A gain peak (mostly the bend of CH bonded to two C and Hf; the 2nd highest in wavenumber of 4 such) in the infrared difference spectrum (after less before, reacting groups only, field normal to the surface, 20 cm-1 line width) of the step O-H* + HfCp2Cl2 → O-Hf(C5H5)2Cl* + HCl on HfO₂(-111) (monoclinic, hydroxylated, terminal OH 2.3/nm², bridging OH 2.3/nm²) (in-plane cell area of 1.3 nm²) was studied in r2SCAN+rVV10 (remark: not checked against measurements; other bonds also changed, which the equation doesn't show; the product may have lower forms), where its IR intensity increase ΔI per cell, as one line of the same peak height equals 1.1 km/mol.
Within TASK, O interstitial near the amorphous ZrO₂/amorphous Al₂O₃ interface (in amorphous Al₂O₃, 0.9 Å away from interface 1, relaxed coordination 2 × Al + 1 × Zr in charge state +2 and 3 × Al in charge state -2) (remark: one site in one model; a metastable level in HSE06; the defect moves or rebonds away from this site; its depth differs with its charge; the same calculation in HSE06 missed its lab check) is found to have a thermodynamic transition level ε(0/-1) relative to the valence band maximum of amorphous ZrO₂ of 1.96 eV.
An In atom (bonded to 5 O; to 6 O without the defect; 3.97 Å from the defect) at interstitial H (charge -1; as H on metal; nearest metals In at 1.8 Å, In at 2.8 Å, Zn at 2.9 Å, Ga at 3.2 Å and In at 3.2 Å) in amorphous In-Ga-Zn-O (In:Ga:Zn = 10:1:1) was studied in r²SCAN (remark: not checked against measurements; a learned potential made the glass; usually not the lowest form at this charge; includes a lasting rearrangement of the glass; without the cell's charged background, about 0.2 eV higher per unit of positive charge; with the core hole its sign may differ), where its initial-state In 1s core-level binding energy shift relative to the In average in the defect-free film equals -0.01 eV and its initial-state In 1s core-level binding energy shift relative to the same atom in the defect-free structure equals 0.13 eV.
Within rev-vdW-DF2, adsorbed SiH₂CH₃ on a CoSi(100) surface terminated by cobalt and silicon and already carrying 2.6 acetylacetonate ligands per square nanometer (1.56 nm² cell, acac: acetylacetonate) (remark: this method missed its lab check on clean surfaces; the clean surface's cell may differ in width) is found to have an adsorption energy penalty vs. the clean surface (positive = weaker binding) of 1.23 eV.
Within PBEsol on HSE06 geometries, the N_C–Si_C pair in diamond (carbon) (charge 0, spin 1/2, about Cs symmetry, nucleus: C with 4 C at 1.53 to 1.55 Å, 2.35 Å from the atom with the most spin) is found to have an isotropic ¹³C hyperfine coupling constant of 24.9 MHz, a dipolar part of the ¹³C hyperfine interaction, (A∥ − A_iso)/2 of 2.02 MHz and an atomic spin population (Voronoi partitioning) of 0.021 electrons.
atomic C adsorbed on Ir(111) precovered with 3.9 N per nm² (1.03 nm² cell) was studied in optB88-vdW//rev-vdW-DF2 (remark: the same calculation in rev-vdW-DF2 missed its lab check on clean surfaces), where its formation energy referenced to gas-phase CH₄ and H₂ equals 2.07 eV and its adsorption energy penalty vs. the clean surface (positive = weaker binding) equals 0.61 eV.
The reaction N-H* + Sb(NMe2)3 → N-Sb(NMe2)2* + HNMe2 (first ligand exchange) on β-Si3N4(0001) with 6.0 NH2 and 6.0 NH per nm² (1.50 nm² cell) was studied in rev-vdW-DF2//r2SCAN+rVV10 (remark: not checked against measurements; includes a rearrangement after desorption), where its desorption energy of the gaseous product equals -0.37 eV.
The reaction GeH3CH3(g) → GeH2CH3* + H* (dissociative adsorption; GeH2CH3 goes to the Si rest atom and H to the Si adatom) at an adatom and the nearest rest atom (bare Si and bare Si) on clean Si(111)-2×2 with adatoms (1.54 nm² cell) was studied in transition-state theory on r2SCAN+rVV10 (remark: this method missed its lab check on barriers), where its log10(k/s⁻¹) from the adsorbed state at 800 °C equals 8.4.